Formula  Symmetry  Method  net magnetization [μB per atom]
cubic Pt₃Bi₂S₂  I2₁3  r2SCANh  0.00